Crystal & System & Functional & Remark & (+2/+1) level relative to the valence band maximum [eV] & (+2/+1) level's depth below the conduction band minimum [eV] \\
\hline
cubic Ca2Ge & germanium self-interstitial (Ge_i) & HSE06 & further charges may be stable & 0.62 & 0.41 \\